First-principles data

(1̄11) face of monoclinic-phase HfO₂ hydroxylated to 2.3 terminal and 2.3 bridging OH nm⁻² with 2.3 coadsorbed H₂O nm⁻², C atom (in C5HF6O2; bonded to H and 2 C) of reacted hexafluoroacetylacetone (enol) (split into C5HF6O2 (on Hf) and H (on O)), coverage 0.76 per nm² / PBEsol ΔSCF on r2SCAN+rVV10 geometries (remark: its lab check passed, but had no case like this; other products may be lower) / C 1s binding energy (referenced to the vacuum level of the adsorbate-free surface, calibrated to one measured line) 289.78 eV